SCAN0 predicts that RaSb2O6 in P-31m, No. 162 (+3% biaxial strain in the (0001) plane, other dimensions held) has a calculated VBM–CBM gap of 4.96 eV. AM05 gives HgGeS in Cmcm (remark: doubtful: so small a gap may close between the k-points) a calculated VBM–CBM gap of 0.02 eV. WC predicts that Cd3HfSe2Br6 in P21/c has a calculated VBM–CBM gap of 2.30 eV. DFT-PBEsol gives CuNbS3 in R-3, No. 148 a calculated VBM–CBM gap of 0.00 eV. r2SCANh+SOC predicts that Al2B4As3PSb2 in Cm, No. 8 (+3% uniaxial strain along [010], other dimensions held) has a calculated VBM–CBM gap of 0.94 eV. In experiments on LiTaO3 (R3c), the band gap is 4.6 eV. evGW0@r2SCAN predicts that LiTaO3 (lithium tantalate) in R-3c, No. 167 has a calculated VBM–CBM gap of 4.99 eV. TPSSh predicts that ordered Mg1.5Zn0.5PbS2Se in P1, No. 1 (-1.5% biaxial strain in the (001) plane) has a calculated VBM–CBM gap of 2.45 eV. HSEsol predicts that Hf4WCN4 in I4mm has a calculated VBM–CBM gap of 0.00 eV. rMS-RPBEl gives Cu2Pt in P-3m1 a calculated VBM–CBM gap of 0.00 eV. rVV10 predicts that C4H10F4SiS2 in P21/c, No. 14 (on the lattice of C4H10F4GeS2) (remark: doubtful: the cell isn't fully relaxed) has a calculated VBM–CBM gap of 4.99 eV. rev-vdW-DF2 predicts that AsH3 (arsenic trihydride) in Ama2, No. 40 has a calculated VBM–CBM gap of 3.36 eV. As measured, unstrained NbS2 (phase not stated) has a band gap of 0 eV (a metal, no gap). TASK predicts that 3R-niobium disulfide (+3% uniaxial strain along [11-20], other dimensions held) has a calculated VBM–CBM gap of 0.00 eV. HISS predicts that Li3PSe4 (lithium tetraselenophosphate) in Pmn21, No. 31 has a calculated VBM–CBM gap of 3.34 eV. BLYP predicts that WV2C in Cmcm (+1% uniaxial strain along [100]) has a calculated VBM–CBM gap of 0.00 eV. optB88-vdW predicts that ordered Sn0.5Ge0.5S0.5Se0.5 in P21/m, No. 11 (+2% biaxial strain in the (001) plane) has a calculated VBM–CBM gap of 1.05 eV. DFT-HSE06 gives Ta3WTi2C6 in P-3m1, No. 164 a calculated VBM–CBM gap of 0.00 eV. ωB97X predicts that Cs5AuO2Te in P4/mmm, No. 123 (+1.5% uniaxial strain along [001], other dimensions held) has a calculated VBM–CBM gap of 6.21 eV. TASK predicts that Na2CO3 (sodium carbonate) in P21/m, No. 11 has a calculated VBM–CBM gap of 6.30 eV. r2SCAN0 predicts that MgPb3S2SeTe in I4mm, No. 107 (+1.6% uniaxial strain along [110]) has a calculated VBM–CBM gap of 1.97 eV. DFT (LDA) gives RbBrF6 (rubidium hexafluorobromate) in R-3m, No. 166 (on the lattice of CsBrF6) a calculated VBM–CBM gap of 3.77 eV. HISS predicts that Nb3Ti2Mo2 in R-3m, No. 166 has a calculated VBM–CBM gap of 0.00 eV. HSE06+D3(BJ) gives C6H18B3Cl6N3Pb3 in R3c, No. 161 a calculated VBM–CBM gap of 4.44 eV. MVS gives Ni2AuIn2 in P3m1, No. 156 (at 8 GPa) a calculated VBM–CBM gap of 0.00 eV. DFT-HSE06 gives Pd3Cd in P63/mmc, No. 194 a calculated VBM–CBM gap of 0.00 eV. When unstrained CuCrO2 (R-3m) is measured, the band gap is 3.2 eV. DFT-HSE06 gives CuCrO2 in P63/mmc (-1.5% biaxial strain in the (0001) plane) a calculated VBM–CBM gap of 3.10 eV. DFT-HSE06 gives BaBi2Sc2Se7 in R32, No. 155 a calculated VBM–CBM gap of 2.94 eV. DFT (LDA) gives C4H4FN3O in P21/c, No. 14 (at 2 GPa) a calculated VBM–CBM gap of 2.88 eV. HISS gives Y5ScGa2O2 in Amm2, No. 38 a calculated VBM–CBM gap of 0.00 eV. HSE06+D3(BJ) predicts that C4H10N12O8 in C2/c, No. 15 (at 1.5 GPa) has a calculated VBM–CBM gap of 4.21 eV. r2SCANh predicts that Li5AgS4 in C2/m, No. 12 has a calculated VBM–CBM gap of 0.81 eV. DFT-HSE06 gives ordered Sc0.4Ga0.2Al0.4N in I-4m2, No. 119 a calculated VBM–CBM gap of 3.25 eV. DFT-HSE06 gives Pb3Cl4Br2 in P-3m1, No. 164 a calculated VBM–CBM gap of 3.85 eV.